According to PBEsol, a 2D form of Ti2VSnS4Se4 (remark: doubtful: the cell and its end members may not have kept one structure) has a mixing energy relative to isostructural TiSnS2Se2 and TiVS2Se2 sheets of 40.36 meV/atom.